Calculated properties

crystal, space group, functional, "near-Fermi-level density of states (DOS, window half-width ≈ 0.2 eV) [states/eV per atom]", average band velocity magnitude at EF [10⁵ m/s]
rhombohedral CdNaO2, R-3m, PBEsol, 1.389, 1.165